Calculated properties

When Ta<sub>3</sub>VO<sub>10</sub> in Amm2 (+1.5% shear strain between [001] and [100]) is calculated with GGA-PBEsol, the calculated band gap is 1.94 eV.